Simulation summary

Compound  Space group  System  Theory  Volume per atom [A^3/atom]
hexagonal Rb4CuPBr3  P-6m2  at 0.5 GPa  MACE-MPA-0 (machine-learned potential)  41